Simulation summary

We ran GGA-PBEsol on titanium substituting for boron (TiB) in c-boron nitride (charge state +1) (remark: from a small supercell, whose images affect the defect strongly) and found that its Ti-N bond length (4 nearest N atoms) is 1.81 angstrom and its Ti–N stretching force constant for the 4 nearest N neighbors is 26.4 eV/Å².
When titanium substituting for aluminum (TiAl) in aluminum nitride (AlN) (charge-neutral, 1 unpaired spin) is calculated with r²SCAN, the shortest Ti–N interatomic distance is 1.96 angstrom, the radial force constant of the shortest Ti–N pair is 11.0 eV/Å², the d(Ti–N) for the 2nd–3rd nearest N atoms is 2.00 angstrom, the Ti–N stretching force constant for the 2nd to 3rd nearest N atoms is 7.7 eV/Å², the interatomic distance r(Ti–N) to the 4th closest N atom is 2.07 angstrom and the bond-stretching force constant k between Ti and its 4th closest N atom is 7.0 eV/Å².